Calculated properties

## pristine RuAl(110), surface Ru atom (bonded to H, 6 Al and 4 Ru, and to C and Pt of the adsorbate; 0.2 Å above the adsorbate-free surface's top heavy atom) beside reacted Pt(MeCp)Me3 (split into C8H12Pt (on Al and Ru), CH3 (on Al and Ru) and H (on Ru)), at a coverage of 1.00/nm²
PBEsol ΔSCF on r2SCAN+rVV10 geometries results
remark: its lab check passed, but had no case like this; other products may be lower
Ru 3d5/2 relative binding energy (substrate line set to zero): 0.55 eV

## bare Mo(110), Ru atom (in C8H10O2Ru; bonded to 6 C, and to 3 Mo of the surface) of the adsorbed product of the step Ru(dmbd)(CO)3 → Ru(dmbd)(CO)2* + CO* (dmbd = 2,3-dimethylbutadiene), coverage 0.89 per nm²
r2SCAN ΔSCF on r2SCAN+rVV10 geometries results
remark: not checked against measurements; the product may have lower forms; less sure for a transition metal in a compound
core-level Ru 3d5/2 binding-energy shift (relative to Ru bonded to 7 C in gaseous Ru(dmbd)(CO)3, after adding the adsorbate-free surface's work function): -2.50 eV
initial-state part of the Ru 3d5/2 shift (relative to Ru bonded to 7 C in gaseous Ru(dmbd)(CO)3, after adding the adsorbate-free surface's work function): 0.08 eV
final-state (screening) part of the Ru 3d5/2 shift (relative to Ru bonded to 7 C in gaseous Ru(dmbd)(CO)3, after adding the adsorbate-free surface's work function): -2.58 eV